Calculated properties

At the r²SCAN level, a Zn atom (with a share of the trapped electrons; neighbours O at 1.97, 2.05 and 2.07 Å; nearest metal Zn at 2.50 Å; 1.58 Å from the defect) at an O vacancy with one H 2.9 Å away (charge -1; as H on metal; the missing O was bonded to 4 Zn; the metals nearest to the vacant site are Zn at 1.1 Å, Zn at 1.6 Å, Zn at 2.2 Å, Zn at 3.2 Å and Zn at 3.3 Å) in amorphous mixed oxide of indium, gallium and zinc in the atomic proportions 1:1:4 (remark: such values missed their lab check; a learned potential made the glass; metals trap two of the electrons, and in HSE06 such forms are almost never as stable as charge +1; includes a lasting rearrangement of the glass) shows a C_Q(⁶⁷Zn) of -11.6 MHz and an asymmetry parameter of the nuclear quadrupole interaction of 0.07. According to r2SCAN+rVV10, adsorbed CO on a bare α-Al₂O₃ (11̄02) surface (molecular adsorption, coverage 0.82 nm⁻²) has a deformation energy of the surface of 0.08 eV, a molecular deformation energy on adsorption of 0.00 eV, an adsorbate-surface interaction energy E_int at the adsorbed geometry of -0.80 eV, an E_ads,nl (nonlocal dispersion part of the adsorption energy) of -0.13 eV, a zero-point energy change upon adsorption (ΔZPE) of 0.06 eV and a highest adsorbate harmonic frequency of 2237 1/cm.